DFT results

MgSn₃O₄ (space group I4mm), neutral Mg-on-Sn antisite (site 2 of 2), relative to the pure elements, supercell of 32 atoms by r2SCAN+rVV10 (remark: doubtful: it includes the strain energy of another functional's geometry) -> formation energy -1.97 eV
delta-MoN (space group P63mc), neutral N vacancy (site 1 of 2), 32-atom cell, N-rich by MACE-MPA-0 (machine-learned potential) -> formation energy 1.30 eV
ordered Ge₀.₄Si₀.₆ (space group Cm), neutral vacant Si site (next to 1 Ge and 3 Si), 30-atom cell, Si-rich growth conditions by GGA-PBE (remark: doubtful: it includes the strain energy of another functional's geometry) -> formation energy 2.21 eV
CdHg₂Zn₃Te₆ (space group P3m1), neutral vacant Hg site (site 1 of 2), relative to the pure elements, supercell of 36 atoms by MACE-MPA-0 (machine-learned potential) -> formation energy 0.58 eV
TiSi (space group Cmmm), neutral vacant Ti site, 32-atom cell, Ti-rich growth conditions by r2SCAN meta-GGA (remark: doubtful: it includes the strain energy of another functional's geometry) -> formation energy 1.43 eV
alpha-Ge₃N₄, neutral vacant Ge site (site 2 of 2), 28-atom cell, N-rich growth conditions by SevenNet-l3i5+D3(BJ) (machine-learned potential) -> formation energy 9.00 eV
ordered ZnS₀.₅Se₀.₅ (space group P4̄m2), neutral S-on-Se antisite, relative to the pure elements, supercell of 32 atoms by GGA-PBEsol -> formation energy -0.31 eV
zinc-blende Si₀.₅Ge₀.₅ (space group F4̄3m), neutral vacant Ge site, 54-atom cell, Ge-rich growth conditions by r2SCAN+rVV10 (remark: doubtful) -> formation energy 3.40 eV
LuSc₂F₉ (space group Cmmm), neutral Lu self-interstitial, relative to the pure elements, supercell of 24 atoms by r2SCAN meta-GGA -> formation energy 1.87 eV
spinel CdIn₂O₄ (space group Fd3̄m), neutral vacant Cd site, relative to the pure elements, supercell of 28 atoms by RPBE (remark: doubtful: it includes the strain energy of another functional's geometry) -> formation energy 5.14 eV
α-Ga2O3 (space group R-3c), neutral O interstitial, 40-atom cell, Ga-rich by GGA-PBE -> formation energy 5.95 eV
GeHf₃O₈ (space group P4̄m2), neutral vacant Hf site (site 2 of 2), relative to the pure elements, supercell of 24 atoms by MACE-MPA-0 (machine-learned potential) -> formation energy 16.22 eV
CaCo2As2 (space group I4/mmm), neutral Ca vacancy, 25-atom cell, from the pure elements by RPBE (remark: doubtful: it includes the strain energy of another functional's geometry) -> formation energy 2.70 eV
Au5Sb (space group R32), neutral Sb vacancy, 24-atom cell, Au-rich by GGA-PBEsol -> formation energy 0.94 eV
In₃PAs₂ (space group P3m1), neutral vacant In site (next to 3 As and 1 P), relative to the pure elements, supercell of 24 atoms by r2SCAN meta-GGA (remark: doubtful: it includes the strain energy of another functional's geometry) -> formation energy 4.17 eV
bct C (space group I4/mmm), neutral F interstitial, 32-atom cell, from the pure elements by DFT-LDA -> formation energy 7.00 eV
Ge₅Si (space group Cm), neutral interstitial Li atom, +1.5% biaxial strain in the (112̄0) plane (cubic {110}), 24-atom supercell, Ge-rich conditions by revTPSS (remark: doubtful: it includes the strain energy of another functional's geometry) -> formation energy -0.15 eV
GeSb2S2Te2 (space group R3m), neutral S vacancy (6-fold site), 28-atom cell, from the pure elements by r2SCAN meta-GGA (remark: doubtful: it includes the strain energy of another functional's geometry) -> formation energy 1.58 eV
Ga₂AlP₃ (space group P3m1), neutral P-on-Al antisite, relative to the pure elements, supercell of 54 atoms by PET-MAD-S 1.6 (machine-learned potential) -> formation energy 2.76 eV
ordered CoGe₀.₅Si₀.₅ (space group P2₁), neutral Si-on-Co antisite (next to 6 Co, 3 Ge and 4 Si), relative to the pure elements, supercell of 32 atoms by GGA-PBE (remark: doubtful: it includes the strain energy of another functional's geometry) -> formation energy 3.46 eV
ordered Bi₂S₁.₅Te₁.₅ (space group P1̄), neutral Bi-on-Te antisite (6-fold site), relative to the pure elements, supercell of 30 atoms by r2SCAN+D3(BJ)-ATM (remark: doubtful: it includes the strain energy of another functional's geometry) -> formation energy 1.60 eV
CuSn₃O₄ (space group Pmm2), neutral vacant O site (next to 2 Cu and 2 Sn), relative to the pure elements, supercell of 32 atoms by PBE+D3(BJ) -> formation energy 2.17 eV
MoSTe (space group P3̄m1), neutral Te self-interstitial, relative to the pure elements, supercell of 36 atoms by DFT-LDA (remark: doubtful: it includes the strain energy of another functional's geometry) -> formation energy 1.43 eV
sillimanite (Al2SiO5) (space group Pnma), neutral He interstitial, 32-atom cell, from the pure elements by r2SCAN meta-GGA -> formation energy 0.98 eV